Simulation summary

| Crystal | Case | Theory | Remark | Binding energy of occupied level 15 counted down from the HOMO, degenerate levels counted once [eV] | Binding energy of occupied level 16 counted down from the HOMO, degenerate levels counted once [eV] | Binding energy of occupied level 17 counted down from the HOMO, degenerate levels counted once [eV] | Binding energy of occupied level 18 counted down from the HOMO, degenerate levels counted once [eV] | Binding energy of occupied level 19 counted down from the HOMO, degenerate levels counted once [eV] | Binding energy of occupied level 20 counted down from the HOMO, degenerate levels counted once [eV] |
|---|---|---|---|---|---|---|---|---|---|
| gaseous CF2BrCF2Br | name: 1,2-dibromotetrafluoroethane | G0W0@ωB97X-D3(BJ)//ωB97X-D3(BJ) | not checked against measurements | 20.7 | 20.9 | 22.6 | 24.2 | 26.4 | 27.0 |